Formula; Space group; System; Theory; 50% thermal conductivity accumulation frequency at 100 nm grain size [cm^-1]; 90% thermal conductivity accumulation frequency at 100 nm grain size [cm^-1]
yttrium silver bismuth sulfide Y4AgBiS8; R3m; for T = 600 K; r2SCAN+rVV10; 34; 145
magnesium tungsten oxide MgWO4; Pbcn; for T = 300 K; r²SCAN; 85; 269
La(CN2)Br; P21/m; for T = 300 K; r²SCAN; 72; 155
Sr2SmSbO6; P21/c; for T = 600 K; r²SCAN; 65; 283
ZnBr2; I41/acd; at 300 K; r2SCAN+rVV10; 23; 56
CsHoS2; R-3m; at 300 K; r2SCAN+rVV10; 59; 115
nickel indium sulfide NiIn2S4; Imma; for T = 600 K; r²SCAN; 50; 128
TaOBr2Cl; C2/m; at 300 K; r2SCAN+rVV10; 104; 655
Sr2Mn2O4Se; Pnma; for T = 300 K; r²SCAN; 61; 426
open-framework Si (Si24); Cmcm; for T = 300 K; r²SCAN; 148; 275
OII-HfO2; -; for T = 300 K; r²SCAN; 113; 426
Ag2CdSiTe3S; Cm; at 300 K; r2SCAN+rVV10; 25; 83
barium yttrium telluride BaY2Te4; Pnma; for T = 300 K; r2SCAN+rVV10; 44; 94
parakeldyshite (Na2ZrSi2O7); -; for T = 300 K; r²SCAN; 77; 434
K3SbSe3; P213; at 300 K; r2SCAN+rVV10; 25; 65
RbErO2; R-3m; at 600 K; r²SCAN; 91; 177